Calculated properties

Cr2 Ni1 Te4 (I4<sub>1</sub>/amd), Mn at the Cr position (Mn<sub>Cr</sub>), 1-in-8 replacement / PBEsol / density of states within about 0.4 eV of the Fermi level: 0.554 states/eV per atom / spin polarisation near the Fermi level: 17.32 % / net spin moment of the cell: 20.68 μB / largest spin moment on one atom: 3.147 μB
Fe4 Hf1 Pt1 (F-43m), neutral Pt vacancy (V<sub>Pt</sub>), calculated in a cell of 24 atoms / MS-B86bl / density of states within about 0.4 eV of the Fermi level: 0.850 states/eV per atom / spin polarisation near the Fermi level: -37.54 % / largest spin moment on one atom: 2.470 μB